Calculated properties

According to r²SCAN ΔSCF on r²SCAN+rVV10 geometries, a C atom (in a molecule with no bond to the surface; bonded to 3 H and Si) of intact adsorbed SiMe(OMe)3 on α-cristobalite SiO2(101) surface with 4.9 single silanol groups per nm² (surface coverage 0.61 nm⁻²) (remark: not checked against measurements) has a core-level C 1s binding-energy shift (relative to C bonded to 3 H and Si in gaseous SiMe(OMe)3) of 0.83 eV, an initial-state part of the C 1s shift (relative to C bonded to 3 H and Si in gaseous SiMe(OMe)3) of 1.37 eV and a final-state (screening) part of the C 1s shift (relative to C bonded to 3 H and Si in gaseous SiMe(OMe)3) of -0.54 eV.
According to HSE06 ΔSCF on r²SCAN+rVV10 geometries, a C atom (in a molecule with no bond to the surface; bonded to 3 H and N; one of 8 alike) of intact adsorbed Hf(NMe2)4 on (0001) face of beta-Si3N4 bearing 6.0 NH2 and 6.0 NH species per square nanometre (surface coverage 0.67 nm⁻²) (remark: not checked against measurements) has a core-level C 1s binding-energy shift (relative to C bonded to 3 H and N in gaseous Hf(NMe2)4, a mean over 8 such atoms) of -0.62 eV.
At the r²SCAN ΔSCF on r²SCAN+rVV10 geometries level, a C atom (bonded to 3 H and N; one of 4 alike) of intact adsorbed SiMe2(NMe2)2 on bare Ir(111) (coverage 0.98 per nm²) (remark: not checked against measurements) shows a core-level C 1s binding-energy shift (relative to C bonded to 3 H and N in gaseous SiMe2(NMe2)2, after adding the adsorbate-free surface's work function) of 0.05 eV.
According to PBEsol ΔSCF on r²SCAN+rVV10 geometries, a C atom (in a molecule with no bond to the surface; bonded to 2 H, N and C) of intact adsorbed BuNH2 on hydroxylated α-Al2O3(0001) surface with 15.3 bridging OH groups per nm² (surface coverage 0.73 nm⁻²) (remark: not checked against measurements) has a core-level C 1s binding-energy shift (relative to C bonded to 2 H, N and C in gaseous BuNH2) of -0.94 eV.
At the r²SCAN ΔSCF level, Ga on Si's site next to S on C's site in 4H-SiC (space group P63mc) (4H polytype, charge +1, on the Si site with 4 C at 1.89 to 1.90 Å and the C site with 4 Si at 1.89 Å, atom: C with 3 Si at 1.85 to 1.86 Å and 1 Ga at 1.95 Å, 1.9 Å from the defect) (remark: such values missed their lab check) shows a core-level C 1s binding-energy shift (relative to the same site in the perfect crystal) of -0.05 eV, a core-level C 1s binding-energy shift (relative to the mean over C's sites in the perfect crystal) of -0.02 eV, an initial-state part of the C 1s shift (relative to the same site in the perfect crystal) of 0.03 eV and a final-state (screening) part of the C 1s shift (relative to the same site in the perfect crystal) of -0.08 eV.
At the r²SCAN ΔSCF on r²SCAN+rVV10 geometries level, a C atom (bonded to H and C, and to O of the surface) of intact adsorbed C2H2 on hydroxylated (-111) face of monoclinic-phase HfO2 bearing 2.3 terminal and 2.3 bridging OH groups per square nanometer (surface coverage 0.76 nm⁻²) (remark: not checked against measurements; a bond of the surface opens) shows a core-level C 1s binding-energy shift (relative to C bonded to H and C in gaseous C2H2) of -0.87 eV, an initial-state part of the C 1s shift (relative to C bonded to H and C in gaseous C2H2) of 1.39 eV and a final-state (screening) part of the C 1s shift (relative to C bonded to H and C in gaseous C2H2) of -2.26 eV.